## bare (100) face of TiN, reaction [C4H9S]* + AlHMe2 → Me* + [C4H9S]AlHMe (AlHMe2 = hydridodimethylaluminium) at a full inhibitor layer of butanethiol (bound by BuSH → C4H9S* + ½ H2; 5.6 per nm²), lateral cell area: 1.78 nm²
r2SCAN+rVV10 results
remark: other bonds change too; the reference layer relaxed to a lower form
reacting Al-S distance at the transition state: 2.64 Å
reacting C-Ti distance at the transition state: 2.75 Å
reacting Al-C distance at the transition state: 1.95 Å

## bare copper(111), reaction [C4H9S]* + AlH3(NMe3) → [C4H9S]AlH3* + NMe3 (AlH3(NMe3) = trihydrido(trimethylamine)aluminium) at a full inhibitor layer of butanethiol (bound by BuSH → C4H9S* + ½ H2; 6.1 per nm²), lateral cell area: 1.48 nm²
r2SCAN+rVV10 results
reacting Al-S distance at the transition state: 2.64 Å
reacting Al-N distance at the transition state: 2.73 Å